| Compound | Symmetry | Case | Theory | Remark | Result |
|---|---|---|---|---|---|
| wurtzite AlSb | - | (0001)-plane biaxial strain: +1.5%, cell clamped out of plane | GGA-PBEsol | - | strain energy per atom 5.210 meV/atom; mean in-plane stress σ∥ (positive = tensile) 1.868 GPa |
| tetragonal SiS2 | I-42d | +2.25% shear strain between [110] and [001] | SCAN+rVV10 | - | strain energy per atom 1.465 meV/atom; tangential stress 0.865 GPa |
| base-centered orthorhombic (BCO) NiTi | - | biaxial ε∥ = -1.5%, (001) plane | MACE-MPA-0 (machine-learned potential) | - | strain energy per atom 3.152 meV/atom; mean in-plane stress σ∥ (positive = tensile) -2.482 GPa |
| wurtzite-kesterite Ag2S4SiZn | - | biaxial ε∥ = -1.5%, (010) plane | r²SCAN | - | strain energy per atom 2.764 meV/atom; mean in-plane stress σ∥ (positive = tensile) -1.420 GPa |
| 4H-Ge | - | uniaxial [11-20] strain of -2.4% | GGA-PBEsol | - | strain energy per atom 5.017 meV/atom; uniaxial stress σ (positive in tension) -3.011 GPa |
| MoMnFeAl | P4mm | +3.6% biaxial strain in the (100) plane, other dimensions held | MACE-MPA-0 (machine-learned potential) | - | strain energy per atom 33.77 meV/atom; mean in-plane stress σ∥ (positive = tensile) 10.82 GPa |
| AuCu I | - | uniaxial [001] strain of -2.4% | EAM (force field) | - | strain energy per atom 0.533 meV/atom; uniaxial stress σ (positive in tension) -0.442 GPa |
| SrCaO4 | C2 | -3% biaxial strain in the (001) plane | DFT-LDA | - | strain energy per atom 12.37 meV/atom; mean in-plane stress σ∥ (positive = tensile) -5.169 GPa |
| In2Si2O7 | C2/m | -2.4% uniaxial strain along [010] | GGA-PBEsol | - | strain energy per atom 2.778 meV/atom; uniaxial stress σ (positive in tension) -3.047 GPa |
| zinc-blende BP | F-43m | +4.5% shear strain between [110] and [001] | mBEEF | - | strain energy per atom 14.90 meV/atom; tangential stress 9.210 GPa |
| tetragonal perovskite O3PbTi | - | [001]–[100] shear strain: +1.5% | rMS-RPBEl | - | strain energy per atom 0.340 meV/atom; tangential stress 0.527 GPa |
| tetragonal CaCsP | No. 129 | biaxial ε∥ = +0.5%, (001) plane | PET-OMat-S (machine-learned potential) | - | strain energy per atom 0.245 meV/atom; mean in-plane stress σ∥ (positive = tensile) 0.216 GPa |
| tetragonal As3Cs2K2Mg4Sb | No. 107 | biaxial ε∥ = -1.5%, (001) plane | PBEsol+D3(BJ) | - | strain energy per atom 2.476 meV/atom; mean in-plane stress σ∥ (positive = tensile) -0.958 GPa |
| rhombohedral B2PSb | No. 160 | uniaxial [0001] strain of +0.5% | DFT-LDA | - | strain energy per atom 0.349 meV/atom; uniaxial stress σ (positive in tension) 1.528 GPa |
| rhombohedral PSi | No. 160 | [1-100] axis strained by +3%, remaining dimensions unchanged | rev-vdW-DF2 | - | strain energy per atom 9.407 meV/atom; uniaxial stress σ (positive in tension) 4.818 GPa |
| trigonal AlAs2In5Sb4 | No. 156 | biaxial ε∥ = -2%, (0001) plane | r²SCAN | - | strain energy per atom 8.328 meV/atom; mean in-plane stress σ∥ (positive = tensile) -2.147 GPa |
| rhombohedral As2B5Bi2Sb | No. 160 | (0001)-plane biaxial strain: +2%, cell clamped out of plane | r²SCAN+SOC | - | strain energy per atom 11.01 meV/atom; mean in-plane stress σ∥ (positive = tensile) 4.846 GPa |
| PdPtAgGa | I4/mmm | +2% biaxial strain in the (001) plane | MACE-MPA-0 (machine-learned potential) | - | strain energy per atom 3.526 meV/atom; mean in-plane stress σ∥ (positive = tensile) 1.769 GPa |
| TeO2 | C2 | -1.5% biaxial strain in the (100) plane | PET-OMAD-S+D3(BJ) (machine-learned potential) | doubtful: it relaxed to a cell whose proportions differ from the given one's by over 8% | strain energy per atom 1.787 meV/atom; mean in-plane stress σ∥ (positive = tensile) -1.347 GPa |
| In4GaP3Sb2 | R3m | -0.8% biaxial strain in the (11-20) plane | r²SCANh+SOC | - | strain energy per atom 1.592 meV/atom; mean in-plane stress σ∥ (positive = tensile) -1.107 GPa |
| monoclinic Al5AsGaP5 | No. 8 | (001)-plane biaxial strain: +2%, cell clamped out of plane | SCAN+rVV10 | - | strain energy per atom 11.04 meV/atom; mean in-plane stress σ∥ (positive = tensile) 4.028 GPa |
| monoclinic Br3CaIK2 | No. 8 | uniaxial [010] strain of +1% | r²SCAN | - | strain energy per atom 0.329 meV/atom; uniaxial stress σ (positive in tension) 0.301 GPa |
| hexagonal BaO3Pd | No. 186 | uniaxial [11-20] strain of -2.4% | r²SCAN+D3(BJ)-ATM+SOC | - | strain energy per atom 3.229 meV/atom; uniaxial stress σ (positive in tension) -2.960 GPa |
| trigonal AlN3ScY | No. 156 | uniaxial [1-100] strain of +1.6% | PET-OMAD-S (machine-learned potential) | - | strain energy per atom 2.359 meV/atom; uniaxial stress σ (positive in tension) 4.113 GPa |